Calculated properties

| Crystal | Symmetry | Case | Method | Remark | Result |
|---|---|---|---|---|---|
| orthorhombic Li₂(N₂H₄)(BH₄)₂ | P2₁2₁2₁ | - | r2SCAN+rVV10 | - | mean phonon frequency (Li) 323 cm-1; mean phonon frequency (B) 565 cm-1; mean phonon frequency (N) 590 cm-1; mean phonon frequency (H) 1471 cm-1 |
| rhombohedral AuScO₂ | R3̄m | - | r²SCAN | - | rms displacement along one axis at 0 K (Au) 0.035 Å; rms displacement along one axis at 0 K (Sc) 0.044 Å; rms displacement along one axis at 0 K (O) 0.053 Å |
| cubic SrPtGe | P2₁3 | n-type carriers | HSE06+SOC | - | Seebeck coefficient at 300 K (doping 1e+18 per cm³) 6 μV/K; Seebeck coefficient at 300 K (doping 1e+19 per cm³) 6 μV/K; Seebeck coefficient at 300 K (doping 1e+20 per cm³) 6 μV/K; Seebeck coefficient at 300 K (doping 1e+21 per cm³) 6 μV/K |
| tetragonal Ba₂In₂O₅ (barium indate) | P4/mmm | n-type carriers | HSE06+SOC | - | Seebeck coefficient at 600 K (doping 1e+18 per cm³) -407 μV/K; Seebeck coefficient at 600 K (doping 1e+19 per cm³) -217 μV/K; Seebeck coefficient at 600 K (doping 1e+20 per cm³) -73 μV/K |
| LaMg7Zn5 | Imm2 | - | r²SCAN | - | electron phonon coupling lambda 0.25; three lowest branches share of lambda 18 %; superconducting temperature 0.00 K; superconducting temperature anisotropic 0.00 K; Sommerfeld coefficient with phonon enhancement 10 mJ/(K² mol of formula units); states of both spins at Fermi level 0.27 per eV per atom |
| rhombohedral YCuSc₄S₈ | R3m | - | r²SCAN | - | elastic constant (C11) 114 GPa; elastic constant (C12) 54.9 GPa; elastic constant (C13) 53.1 GPa; elastic constant (C33) 127 GPa; elastic constant (C44) 23.9 GPa; elastic constant (C14) 5.5 GPa |
| InF3 | R-3c | - | r²SCAN | - | strongest infrared line 517 cm-1; strongest infrared line's intensity 352 km/mol; total infrared intensity 930 km/mol; highest polar longitudinal frequency 603 cm-1 |
| Y2SnSe4 | C2/m | - | r2SCAN+SOC | The undoped crystal's own electrons and holes change the coefficient by 10 μV/K or more up to 10¹⁸ per cm³ at 900 K, and the second set's often at heavier doping and lower temperature too. Those values hang on the gap, and on giving electrons and holes the same relaxation time. r2SCAN usually makes a gap too narrow. HSE06 gives these bands a gap of 1.20 eV | undoped carriers of each sign (600 K) 9.8e+15 per cm³; undoped carriers of each sign (900 K) 3.6e+17 per cm³ |
| triclinic Tl₂SiSe₃ | P1̄ | - | r2SCAN+rVV10 | - | nearest neighbours (Si–Se) 2.23 Å; nearest neighbours (Tl–Se) 3.07 Å |
| orthorhombic Ba₂WO₅ | Pnma | at 300 K | r²SCAN | - | lattice thermal conductivity (a) 1.2 W/(m K); lattice thermal conductivity (b) 2.3 W/(m K); lattice thermal conductivity (c) 1.0 W/(m K) |
| triclinic Sn(IO₃)₄ (tin(IV) iodate) | P1̄ | at 300 K | r2SCAN+rVV10 | - | cubic forces at classical thermal displacements percent of harmonic 16; four phonon percent of heat carrying phonons scattering 22; tunnelling percent of conductivity 19 |
| Rb2(N3)I | P4/mbm | electrons | r2SCAN+SOC | - | Seebeck coefficient at 900 K (doping 1e+18 per cm³) -651 μV/K; Seebeck coefficient at 900 K (doping 1e+19 per cm³) -453 μV/K; Seebeck coefficient at 900 K (doping 1e+20 per cm³) -262 μV/K; Seebeck coefficient at 900 K (doping 1e+21 per cm³) -101 μV/K |